Calculated properties

When Cr<sub>7</sub>Ge (Pm-3) (biaxially strained by -2% in the (111) plane) is calculated with HISS, the density of states within about 0.2 eV of the Fermi level is 0.441 states/eV per atom, the energy relative to the unstrained cell is 4.977 meV/atom and the mean in-plane stress, positive in tension is -4.277 GPa.
When Ti<sub>2</sub>Pd<sub>7</sub> (C2/m) is calculated with r²SCAN, the density of states within about 0.2 eV of the Fermi level is 0.653 states/eV per atom.
We ran r²SCAN+SOC on Nb5Pb (Cmmm) (+1% biaxial strain in the (010) plane, other dimensions held) and found that its density of states within about 0.2 eV of the Fermi level is 0.795 states/eV per atom.
When TiTaMoCo (F-43m) is calculated with r²SCAN+SOC, the density of states within about 0.2 eV of the Fermi level is 0.526 states/eV per atom.
When Ru7Co (Fm-3m) is calculated with HSE, the density of states within about 0.2 eV of the Fermi level is 0.785 states/eV per atom.
We ran rev-vdW-DF2 on CaPt2Au4 (I4/mmm) (+2.4% uniaxial strain along [110]) and found that its density of states within about 0.2 eV of the Fermi level is 0.415 states/eV per atom.
When NaCl-type indium monoselenide is calculated with GGA-PBEsol, the density of states within about 0.2 eV of the Fermi level is 0.484 states/eV per atom and the mean Fermi velocity is 8.748 10⁵ m/s.
We ran r²SCAN on In<sub>2</sub>Pb (Fm-3m) (remark: doubtful) and found that its density of states within about 0.2 eV of the Fermi level is 0.264 states/eV per atom.
When Re2MoSe4Te2 (P3m1) is calculated with r²SCAN, the density of states within about 0.2 eV of the Fermi level is 0.483 states/eV per atom.
When Ag4Au5Cu (P2/m) is calculated with r²SCAN+rVV10, the density of states within about 0.2 eV of the Fermi level is 0.246 states/eV per atom.
We ran HSE on zinc diphosphide (R3m) (biaxially strained by -0.5% in the (11-20) plane) and found that its density of states within about 0.2 eV of the Fermi level is 0.267 states/eV per atom and its mean Fermi velocity is 11.15 10⁵ m/s.
We ran vdW-DF on La<sub>2</sub>MnIr<sub>4</sub>As<sub>3</sub> (P-4m2) (remark: not the ground state) and found that its density of states within about 0.2 eV of the Fermi level is 0.530 states/eV per atom, its spin polarisation near the Fermi level is 3.98 % and its largest spin moment on one atom is 2.304 μB.
We ran r²SCAN on Ba<sub>2</sub>ZnAl (Imm2) (remark: doubtful) and found that its density of states within about 0.2 eV of the Fermi level is 0.715 states/eV per atom.
When Cu7Fe (Fm-3m) is calculated with MS-PBEl (remark: not the ground state), the density of states within about 0.2 eV of the Fermi level is 0.779 states/eV per atom, the spin polarisation near the Fermi level is -65.93 % and the largest spin moment on one atom is 2.537 μB.
When ZrV<sub>2</sub>C (Cmcm) is calculated with GGA-PBEsol, the density of states within about 0.2 eV of the Fermi level is 0.743 states/eV per atom.
We ran GGA-PBEsol on La<sub>2</sub>Au<sub>4</sub>Zn<sub>2</sub>AlGa (C222) (remark: doubtful: the k-mesh, or the interpolation on it, may be too coarse) and found that its density of states within about 0.2 eV of the Fermi level is 0.631 states/eV per atom.
When Y<sub>4</sub>Zn<sub>4</sub>AlPb (P4/m) (biaxially strained by -2.4% in the (100) plane) is calculated with DFT-LDA, the density of states within about 0.2 eV of the Fermi level is 0.687 states/eV per atom.
We ran HSE on SrCoSb (P6<sub>3</sub>/mmc) (remark: doubtful: the run may have ended in a false, metastable or unconverged electronic or spin state) and found that its density of states within about 0.2 eV of the Fermi level is 0.726 states/eV per atom, its shear modulus (Hill average) is 26.13 GPa, its Young's modulus (Hill average) is 69.10 GPa, its elastic constant C11 is 122.1 GPa, its elastic constant C12 is 79.42 GPa and its elastic constant C13 is 33.98 GPa.
We ran WC on Rb<sub>3</sub>CrTe<sub>4</sub> (I-43m) (biaxially strained by -1% in the (001) plane) and found that its density of states within about 0.2 eV of the Fermi level is 0.566 states/eV per atom, its spin polarisation near the Fermi level is 98.38 % and its largest spin moment on one atom is 1.887 μB.
When HfCrN (P4/nmm) (+2% uniaxial strain along [001], other dimensions held) is calculated with r²SCAN, the density of states within about 0.2 eV of the Fermi level is 0.465 states/eV per atom, the energy relative to the unstrained cell is 5.655 meV/atom and the uniaxial stress, positive in tension is 7.859 GPa.
When Cr2NbWN4 (P3m1) is calculated with r²SCAN, the density of states within about 0.2 eV of the Fermi level is 0.373 states/eV per atom.
When Ni2In (P-3m1) is calculated with WC, the density of states within about 0.2 eV of the Fermi level is 0.675 states/eV per atom.
We ran DFT-LDA on Ni2CuAl4 (R-3m) and found that its density of states within about 0.2 eV of the Fermi level is 0.342 states/eV per atom.
We ran WC on Ag<sub>4</sub>Au<sub>5</sub>Zn (P2/m) and found that its density of states within about 0.2 eV of the Fermi level is 0.281 states/eV per atom.
We ran BEEF-vdW on U3RuRh2Sn3 (P-6) (+1% biaxial strain in the (0001) plane) and found that its density of states within about 0.2 eV of the Fermi level is 1.435 states/eV per atom, its spin polarisation near the Fermi level is 70.41 %, its largest spin moment on one atom is 2.149 μB, its energy relative to the unstrained cell is 1.510 meV/atom and its mean in-plane stress, positive in tension is 1.375 GPa.
We ran r²SCAN on CrCo<sub>2</sub> (Cm) (pressurized to 12 GPa) (remark: doubtful) and found that its density of states within about 0.2 eV of the Fermi level is 0.998 states/eV per atom, its spin polarisation near the Fermi level is -12.04 % and its largest spin moment on one atom is 1.277 μB.
We ran GGA-PBEsol on anti-ThCr2Si2-type Gd<sub>2</sub>BiO<sub>2</sub> and found that its density of states within about 0.2 eV of the Fermi level is 0.140 states/eV per atom, its spin polarisation near the Fermi level is -10.67 % and its largest spin moment on one atom is 6.830 μB.
When Nb3Ag (Pm-3n) is calculated with rSCAN, the density of states within about 0.2 eV of the Fermi level is 1.425 states/eV per atom.
When TaMoRu₃Co₃ (P-4m2, #115) (+0.75% shear strain between [100] and [001]) is calculated with WC, the density of states within about 0.2 eV of the Fermi level is 0.930 states/eV per atom.
We ran GGA-PBEsol on ZrTi<sub>2</sub>MoN<sub>4</sub> (R3m) (biaxially strained by -1.5% in the (0001) plane, cell otherwise fixed) (remark: doubtful: the average over energy may be far from the value at the Fermi level itself, and can even change the other way) and found that its density of states within about 0.2 eV of the Fermi level is 0.423 states/eV per atom.
We ran SCAN on NbInF3 (Pm-3m) and found that its density of states within about 0.2 eV of the Fermi level is 1.348 states/eV per atom.
When TaPt6Sn (P4/mmm) is calculated with LDA+SOC, the density of states within about 0.2 eV of the Fermi level is 0.569 states/eV per atom.